Computed values

Sc2Al3N5 (Imm2) by MACE-MPA-0 (machine-learned potential) => bulk modulus 164 GPa
rhombohedral Al<sub>5</sub>P<sub>2</sub>AsSb<sub>2</sub> (R3m, #160), on the lattice of Ga5P2AsSb2 by MACE-MPA-0 (machine-learned potential) (remark: without LO-TO splitting) => highest zone-center phonon frequency 413 cm⁻¹
tetragonal Sc<sub>2</sub>InAl<sub>2</sub>N<sub>5</sub> (I4mm, #107) by DFT (PBEsol) => elastic constant C13 135.6 GPa, elastic constant C33 344.5 GPa, elastic constant C44 170.6 GPa, Poisson's ratio (Hill average) 0.215, longitudinal speed of sound in a polycrystal 8.805 km/s, transverse speed of sound in a polycrystal 5.305 km/s
MoPt2-type WPt<sub>2</sub>, -2.25% uniaxial strain along [100] by BLYP (remark: doubtful) => energy relative to the unstrained cell 8.087 meV/atom
VGa (Cmcm), +1.5% biaxial strain in the (001) plane, other dimensions held by DFT (r2SCAN) => mean distance to the nearest neighbour 2.553 Å, shortest distance from V to its first shell of neighbours 2.556 Å, longest distance from V to its first shell of neighbours 2.900 Å
orthorhombic CaBiN (Pmmn, #59) by DFT (PBEsol) => volume 21 Å³ per atom
trigonal Sn<sub>3</sub>NbGa<sub>2</sub>N<sub>2</sub> (P3m1, #156) by hybrid DFT (HSE06) => density of states within about 0.2 eV of the Fermi level 0.328 states/eV per atom
Au6LiAg (Cmmm), -1.5% uniaxial strain along [010] by MACE-MPA-0 (machine-learned potential) => lowest optical phonon at the zone centre (negative if imaginary) 45.12 cm⁻¹